First-principles data

The 13 O atoms (those within 4 Å of the defect) at an O vacancy holding one H (charge +1; as H on metal; the missing O was bonded to 3 In and 1 Zn; nearest metals Zn at 1.9 Å, In at 2.1 Å, In at 2.5 Å, In at 2.6 Å and Zn at 3.5 Å) in amorphous In-Ga-Zn-O (In:Ga:Zn = 2:1:1) was studied in r2SCAN (remark: not checked against measurements; a learned potential made the glass; without the cell's charged background, about 0.2 eV higher per unit of positive charge), where its mean initial-state chemical shift in O 1s binding energy with respect to the same sites in the defect-free host equals 0.16 eV.

The model's 3 O atoms bonded to two Si and one Hf in the amorphous HfO2 in a stack of HfO2 on Si(001) was studied in PBEsol on HSE06 geometries (remark: atoms' shifts narrowly missed their lab check; one small model of the interface), where its average initial-state O 1s core-level shift relative to the mean binding energy inside the amorphous HfO₂ equals 1.28 eV, its minimum initial-state O 1s core-level shift relative to the mean line inside the amorphous HfO₂ equals 1.05 eV and its highest O 1s core-level BE shift excluding final-state effects, referenced to the mean line inside the amorphous HfO₂ equals 1.63 eV.

The 12 O atoms (those within 4 Å of the defect) at an O vacancy holding one H (charge +1; as H on metal; the missing O was bonded to 2 In and 2 Ga; nearest metals Ga at 1.9 Å, In at 2.2 Å, Ga at 2.6 Å, In at 2.8 Å and In at 3.5 Å) in a-InGaZnO₄ (cooling rate 270 K/ps) was studied in r2SCAN (remark: not checked against measurements; a learned potential made the glass; without the cell's charged background, about 0.2 eV higher per unit of positive charge), where its mean initial-state chemical shift in O 1s binding energy with respect to the same sites in the defect-free host equals -0.02 eV.

The 12 O atoms (those within 4 Å of the defect) at an O vacancy holding one H (charge +1; as H on metal; the missing O was bonded to 1 In, 1 Ga and 2 Zn; nearest metals In at 2.0 Å, Zn at 2.3 Å, Zn at 2.4 Å, Ga at 2.7 Å and Zn at 3.5 Å) in amorphous In-Ga-Zn-O (In:Ga:Zn = 1:1:2) was studied in r2SCAN (remark: not checked against measurements; a learned potential made the glass; includes a lasting rearrangement of the glass; without the cell's charged background, about 0.2 eV higher per unit of positive charge), where its mean initial-state chemical shift in O 1s binding energy with respect to the same sites in the defect-free host equals -0.03 eV.

Within r2SCAN, the 12 O atoms (those within 4 Å of the defect) at an O vacancy (charge 0; the missing O was bonded to 1 In, 1 Ga and 2 Zn; nearest metals Ga at 1.6 Å, In at 1.7 Å, Zn at 2.4 Å, Zn at 2.5 Å and Zn at 3.5 Å) in amorphous In-Ga-Zn oxide (In:Ga:Zn = 4:1:1) (remark: not checked against measurements; a learned potential made the glass) is found to have a mean initial-state chemical shift in O 1s binding energy with respect to the same sites in the defect-free host of 0.08 eV.

The 11 non-hydroxyl O atoms (those within 4 Å of the defect) at interstitial H (charge -1; as a hydroxyl; nearest metals Ga at 2.3 Å, Zn at 2.4 Å, Ga at 2.7 Å, Ga at 2.8 Å and Zn at 2.9 Å) in amorphous Ga-Zn oxide (Ga:Zn = 1:2) was studied in r2SCAN (remark: not checked against measurements; a learned potential made the glass; metals trap two of the electrons, and in HSE06 such forms are almost never as stable as charge +1; without the cell's charged background, about 0.2 eV higher per unit of positive charge), where its mean initial-state chemical shift in O 1s binding energy with respect to the same sites in the defect-free host equals -0.17 eV.

The 19 O atoms (those within 4 Å of the defect) at an O vacancy holding one H (charge +1; as H on metal; the missing O was bonded to 3 In and 1 Zn; nearest metals In at 2.0 Å, In at 2.3 Å, In at 2.5 Å, Zn at 2.6 Å and Zn at 2.6 Å) in amorphous In-Zn oxide (In:Zn = 1:1) was studied in r2SCAN (remark: not checked against measurements; a learned potential made the glass; without the cell's charged background, about 0.2 eV higher per unit of positive charge), where its mean initial-state chemical shift in O 1s binding energy with respect to the same sites in the defect-free host equals -0.04 eV.

The model's 9 O atoms bonded to two Hf in the amorphous HfO2 in a stack of a-HfO₂-coated MoS₂ monolayer was studied in PBEsol on HSE06+D3(BJ) geometries (remark: atoms' shifts narrowly missed their lab check; one small model of the interface), where its average initial-state O 1s core-level shift relative to the mean binding energy inside the amorphous HfO₂ equals -0.53 eV, its minimum initial-state O 1s core-level shift relative to the mean line inside the amorphous HfO₂ equals -0.70 eV and its highest O 1s core-level BE shift excluding final-state effects, referenced to the mean line inside the amorphous HfO₂ equals -0.31 eV.

Within r2SCAN, the 90 O atoms in amorphous In-Ga-Zn oxide (In:Ga:Zn = 5:1:6) (defect-free, quenched sample 1) (remark: not checked against measurements; a learned potential made the glass) is found to have a site-averaged O 1s binding energy shift ΔEB neglecting final-state effects for the 6 atoms with a first coordination shell of 4 In, relative to the overall O average of -0.03 eV, an average initial-state O 1s binding energy shift of the 4 atoms coordinated by 1 In, 1 Ga and 1 Zn relative to the overall O average of -0.05 eV, an average initial-state O 1s binding energy shift of the 4 atoms coordinated by 1 In, 1 Ga and 2 Zn relative to the overall O average of 0.40 eV, an average initial-state O 1s binding energy shift of the 14 atoms bonded to 1 In and 3 Zn, relative to the average over all O atoms of -0.04 eV and a site-averaged O 1s binding energy shift ΔEB neglecting final-state effects for the 4 atoms with a first coordination shell of 4 Zn, relative to the overall O average of -0.12 eV.

Within r2SCAN, the 11 O atoms (those within 4 Å of the defect) at an O vacancy (charge +2; the missing O was bonded to 3 Ga; nearest metals Ga at 2.3 Å, Ga at 2.6 Å, Ga at 2.8 Å, Ga at 2.8 Å and Zn at 2.9 Å) in amorphous In-Ga-Zn-O (In:Ga:Zn = 1:3:2) (remark: not checked against measurements; a learned potential made the glass; without the cell's charged background, about 0.2 eV higher per unit of positive charge) is found to have a mean initial-state chemical shift in O 1s binding energy with respect to the same sites in the defect-free host of 0.13 eV.

Within r2SCAN, the 13 O atoms (those within 4 Å of the defect) at interstitial H (charge -1; as H on metal; nearest metals In at 1.9 Å, In at 2.2 Å, In at 2.5 Å, In at 3.4 Å and In at 3.6 Å) in amorphous In-Ga-Zn-O (In:Ga:Zn = 10:1:1) (remark: not checked against measurements; a learned potential made the glass; usually not the lowest form at this charge; includes a lasting rearrangement of the glass; without the cell's charged background, about 0.2 eV higher per unit of positive charge) is found to have a mean initial-state chemical shift in O 1s binding energy with respect to the same sites in the defect-free host of 0.04 eV.

Within r2SCAN, the 12 O atoms (those within 4 Å of the defect) at an O vacancy holding one H (charge -1; as H on metal; the missing O was bonded to 1 In, 1 Ga and 1 Zn; nearest metals Ga at 1.7 Å, In at 2.1 Å, Zn at 2.5 Å, Ga at 2.9 Å and Ga at 3.1 Å) in amorphous In-Ga-Zn-O (In:Ga:Zn = 1:2:1) (remark: not checked against measurements; a learned potential made the glass; it may ionize in a larger cell; metals trap two of the electrons, and in HSE06 such forms are almost never as stable as charge +1; without the cell's charged background, about 0.2 eV higher per unit of positive charge) is found to have a mean initial-state chemical shift in O 1s binding energy with respect to the same sites in the defect-free host of 0.08 eV.

The 12 O atoms (those within 4 Å of the defect) at an O vacancy (charge +2; the missing O was bonded to 2 In and 1 Ga; nearest metals In at 2.2 Å, In at 2.4 Å, Ga at 2.8 Å, Ga at 3.1 Å and Ga at 3.4 Å) in amorphous indium-gallium oxide (1:1 In:Ga) was studied in r2SCAN (remark: not checked against measurements; a learned potential made the glass; includes a lasting rearrangement of the glass; without the cell's charged background, about 0.2 eV higher per unit of positive charge), where its mean initial-state chemical shift in O 1s binding energy with respect to the same sites in the defect-free host equals 0.19 eV.

The 13 O atoms (those within 4 Å of the defect) at an O vacancy (charge 0; the missing O was bonded to 3 In and 1 Zn; nearest metals In at 1.7 Å, In at 2.1 Å, Zn at 2.4 Å, In at 2.7 Å and Zn at 3.1 Å) in amorphous In-Ga-Zn-O (In:Ga:Zn = 4:2:3) was studied in r2SCAN (remark: not checked against measurements; a learned potential made the glass; it may ionize in a larger cell), where its mean initial-state chemical shift in O 1s binding energy with respect to the same sites in the defect-free host equals 0.05 eV.

Within r2SCAN, the 13 O atoms (those within 4 Å of the defect) at an O vacancy (charge +2; the missing O was bonded to 2 In, 1 Ga and 1 Zn; nearest metals In at 2.0 Å, Zn at 2.2 Å, Ga at 2.3 Å, In at 2.7 Å and Zn at 3.3 Å) in amorphous In-Ga-Zn-O (In:Ga:Zn = 1:3:6) (remark: not checked against measurements; a learned potential made the glass; includes a lasting rearrangement of the glass; without the cell's charged background, about 0.2 eV higher per unit of positive charge) is found to have a mean initial-state chemical shift in O 1s binding energy with respect to the same sites in the defect-free host of 0.31 eV.

The 12 non-hydroxyl O atoms (those within 4 Å of the defect) at interstitial H (charge -1; as a hydroxyl; nearest metals Zn at 2.5 Å, Ga at 2.5 Å, In at 2.7 Å, Ga at 2.8 Å and Ga at 2.8 Å) in amorphous In-Ga-Zn-O (In:Ga:Zn = 2:2:1) was studied in r2SCAN (remark: not checked against measurements; a learned potential made the glass; metals trap two of the electrons, and in HSE06 such forms are almost never as stable as charge +1; without the cell's charged background, about 0.2 eV higher per unit of positive charge), where its mean initial-state chemical shift in O 1s binding energy with respect to the same sites in the defect-free host equals -0.10 eV.

The 11 O atoms (those within 4 Å of the defect) at an O vacancy (charge +2; the missing O was bonded to 4 In; nearest metals In at 1.9 Å, In at 2.3 Å, In at 2.6 Å, In at 2.8 Å and In at 3.0 Å) in amorphous In2O3 was studied in r2SCAN (remark: not checked against measurements; a learned potential made the glass; without the cell's charged background, about 0.2 eV higher per unit of positive charge), where its mean initial-state chemical shift in O 1s binding energy with respect to the same sites in the defect-free host equals 0.23 eV.

The model's 2 O atoms bonded to one Ga, one Hf and one In in the amorphous In3GaZn2O8 in a stack of amorphous HfO₂ film on amorphous In₃GaZn₂O₈ was studied in PBEsol on HSE06 geometries (remark: atoms' shifts narrowly missed their lab check; one small model of the interface), where its average initial-state O 1s core-level shift relative to the mean binding energy inside the amorphous In₃GaZn₂O₈ equals -0.12 eV, its minimum initial-state O 1s core-level shift relative to the mean line inside the amorphous In₃GaZn₂O₈ equals -0.13 eV and its highest O 1s core-level BE shift excluding final-state effects, referenced to the mean line inside the amorphous In₃GaZn₂O₈ equals -0.10 eV.